First-principles data

crystal, space group, functional, modulus of elasticity in shear [GPa], elastic modulus (E) [GPa], Poisson's ratio, ρ [g cm⁻³], bulk modulus (K) [GPa], universal anisotropy index A^U
CrRuZn2, No. 99, r2SCAN, 71.7, 185, 0.29, 8.74, 147, 2.0